Cd$_6$Ca$_2$SiGe in P4mm, indium-for-cadmium substitution (InCd) (next to 6 Cd, 1 Ge and 1 Si), 8.33% In by DFT (LDA) -> density of states within about 0.4 eV of the Fermi energy 0.381 states/eV per atom
FeCo6Pt7 in P4/mmm, Pb substituting for Pt (site 3 of 4), 7.14% Pb by DFT-PBE -> density of states within about 0.4 eV of the Fermi energy 1.147 states/eV per atom, spin polarization P close to the Fermi level -60.75 %, M$_{tot}$ per cell 32.54 μB, largest local spin magnetic moment μ$_{spin}$ 2.993 μB
Ti$_3$NbHf$_2$C$_6$ in C2/m by DFT-PBEsol -> density of states within about 0.4 eV of the Fermi energy 0.218 states/eV per atom
NbMoN2 in Pmm2, C substituting for N (next to 2 Mo and 4 Nb), 25% C by DFT-r2SCAN -> density of states within about 0.4 eV of the Fermi energy 0.228 states/eV per atom
SnGe$_6$Si in P3m1 by BLYP -> density of states within about 0.4 eV of the Fermi energy 0.074 states/eV per atom
Co$_3$Ti$_3$SiGe$_2$ in P$\bar{6}$ by DFT-PBE -> density of states within about 0.4 eV of the Fermi energy 0.768 states/eV per atom, spin polarization P close to the Fermi level 3.10 %, largest local spin magnetic moment μ$_{spin}$ 0.179 μB, mixing energy relative to TiCoGe and TiCoSi in the P31m structure 3.186 meV/atom
WHfC in P3m1, neutral vacancy on the carbon sublattice (VC), 27-atom cell by DFT-r2SCAN -> density of states within about 0.4 eV of the Fermi energy 0.415 states/eV per atom
NiRhAs in P4/nmm, neutral arsenic antisite on the nickel site (AsNi), 24-atom cell by DFT-r2SCAN -> density of states within about 0.4 eV of the Fermi energy 0.364 states/eV per atom
Si$_6$C$_5$Ge in Cm, sulfur-for-carbon substitution (SC) (site 3 of 5), 1 in 15 by DFT (LDA) -> density of states within about 0.4 eV of the Fermi energy 0.144 states/eV per atom
α-Sn in Fd$\bar{3}$m, substitutional germanium atom (GeSn), 1 in 32 by DFT-PBE -> density of states within about 0.4 eV of the Fermi energy 0.103 states/eV per atom
Ni$_4$GeSi$_3$ in Pm by DFT-PBEsol -> density of states within about 0.4 eV of the Fermi energy 0.281 states/eV per atom
InZnMg$_2$ in Imm2 by DFT-PBE -> density of states within about 0.4 eV of the Fermi energy 0.367 states/eV per atom, mixing energy relative to MgIn and MgZn in the P$\bar{6}$m2 structure 8.567 meV/atom
Co$_3$Fe$_3$Si$_2$ in R3m, arsenic-for-silicon substitution (AsSi) (next to 5 Co and 3 Fe), 12.5% As by DFT-PBE (remark: doubtful) -> density of states within about 0.4 eV of the Fermi energy 0.528 states/eV per atom, spin polarization P close to the Fermi level -17.20 %
cubic Laves phase Au$_2$Na, silver-for-gold substitution (AgAu), 1 in 16 by DFT-PBEsol (remark: doubtful: the k-mesh, or the interpolation on it, may be too coarse) -> density of states within about 0.4 eV of the Fermi energy 0.258 states/eV per atom
WN in P6$_3$/mmc by BLYP -> density of states within about 0.4 eV of the Fermi energy 0.350 states/eV per atom
CoMnSb$_6$ in C2/m, neutral vacancy on the antimony sublattice (VSb) (site 1 of 4), 32-atom cell by DFT-PBEsol -> density of states within about 0.4 eV of the Fermi energy 0.521 states/eV per atom, spin polarization P close to the Fermi level -44.20 %, M$_{tot}$ per cell 8.944 μB, largest local spin magnetic moment μ$_{spin}$ 3.216 μB
Fe3Ni in Fm-3m, neutral Ni vacancy, 32-atom cell by DFT-PBEsol -> density of states within about 0.4 eV of the Fermi energy 1.086 states/eV per atom, spin polarization P close to the Fermi level -41.87 %, M$_{tot}$ per cell 66.92 μB, largest local spin magnetic moment μ$_{spin}$ 2.687 μB
Co$_3$Cu$_3$S$_4$Se$_2$ in P3m1 by WC -> density of states within about 0.4 eV of the Fermi energy 0.730 states/eV per atom, spin polarization P close to the Fermi level -9.28 %, largest local spin magnetic moment μ$_{spin}$ 0.821 μB
Si$_5$C$_7$ in Cm by DFT (LDA) -> density of states within about 0.4 eV of the Fermi energy 0.096 states/eV per atom
CoVTe4 in P-6m2, W substituting for V, 1 in 4 by DFT (LDA) -> density of states within about 0.4 eV of the Fermi energy 0.728 states/eV per atom, spin polarization P close to the Fermi level -7.76 %, M$_{tot}$ per cell 1.411 μB, largest local spin magnetic moment μ$_{spin}$ 0.524 μB
MoW$_2$Ge$_2$Si$_4$ in Cm, antimony-for-germanium substitution (SbGe) (next to 1 Mo, 5 Si and 4 W), 1 in 6 by revPBE -> density of states within about 0.4 eV of the Fermi energy 0.198 states/eV per atom
NiCoB in Ima2, iron-for-nickel substitution (FeNi), 1 in 8 by DFT-r2SCAN -> density of states within about 0.4 eV of the Fermi energy 0.656 states/eV per atom, spin polarization P close to the Fermi level -54.90 %, M$_{tot}$ per cell 15.16 μB, largest local spin magnetic moment μ$_{spin}$ 2.708 μB
TeSe3 in Cmmm by rev-vdW-DF2 -> density of states within about 0.4 eV of the Fermi energy 0.584 states/eV per atom, mixing energy relative to Te and Se in the Cmmm structure -40.15 meV/atom
Mo$_2$WTaSe$_8$, isolated sheet by DFT-PBEsol (remark: doubtful) -> density of states within about 0.4 eV of the Fermi energy 0.371 states/eV per atom